HSE06 on r2SCAN geometries gives an O atom (bonded to 3 Ga; 2.73 Å from the defect) at an O vacancy (charge +2; the missing O was bonded to 3 Ga; nearest metals Ga at 2.2 Å, Ga at 2.5 Å, Ga at 2.5 Å, Ga at 3.0 Å and Ga at 3.6 Å) in glassy Ga2O3 (remark: such values missed their lab check; a learned potential made the glass) a nuclear quadrupole coupling constant C_Q of ¹⁷O of 6.39 MHz.
r2SCAN+rVV10 predicts that the reaction O-Ni(C5H5)* + HCOOH → O-Ni(O2CH)* + CpH (co-reactant's ligand exchange; following O-H* + NiCp2 → O-Ni(C5H5)* + CpH; the grafted Ni is bonded to one O of the surface) on hydroxylated (101) surface of α-cristobalite SiO2, 4.9 OH nm⁻², all single silanols (surface cell area 1.63 nm²) (remark: not checked against measurements) has a precursor-state adsorption energy before reaction (negative = bound) of -0.93 eV, an energy of the separated products relative to the separated reactants of 0.81 eV, a reaction energy from separated reactants to separated products, best site found of 0.07 eV, a product-complex energy relative to the separated reactants (products adsorbed, not yet desorbed) of -0.71 eV and an energy needed to release the adsorbed product into the gas phase of 1.51 eV.
r2SCAN+rVV10 gives cation-deficient wurtzite ZnO with 2.08% of cation sites vacant to compensate La on 4.17% of cation sites (zero stress, one Zn45La2O48 special quasirandom structure (SQS)) an average bond length of La of 2.347 Å.
rev-vdW-DF2 predicts that solid Cu(thd)2 (molecular crystal, sp. gr. P21/c, Z(primitive) = 2) (remark: this method missed its lab check on differences between like compounds; melting and decomposition are ignored; this method overstates metal-organics' vapor pressures, on average over tenfold; a very soft mode may overstate the entropy and pressure; this functional's sublimation energies depend on the pseudopotentials) has a log10 vapour pressure (Pa) at 125 °C of -0.1 and a log10 vapour pressure (Pa) at 175 °C of 2.0.